DFT results

* MgCuGe (space group #62): PET-MAD corrected by r2SCAN heat of fusion per volume of the cold crystal 1.59 kJ/cm³